Compound & System & Method & Remark & In 3d binding energy relative to the average for indium in the defect-free film [eV] \\
\hline
InGaZnO$_{4}$ (amorphous, quench rate = 3 K/ps) & In atom (with a share of the trapped electrons; neighbours O at 2.13, 2.14, 2.16, 2.32 and 2.38 Å; nearest metal In at 2.95 Å; 2.51 Å from the defect) at interstitial H (charge -1; as a hydroxyl; nearest metals In at 2.5 Å, Zn at 2.6 Å, In at 2.6 Å, Ga at 2.8 Å and Zn at 2.8 Å) & r2SCAN ΔSCF & not checked against measurements; a learned potential made the glass; it may ionize in a larger cell; metals trap two of the electrons, and in HSE06 such forms are almost never as stable as charge +1; without the cell's charged background, about 0.2 eV higher per unit of positive charge & -0.28 \\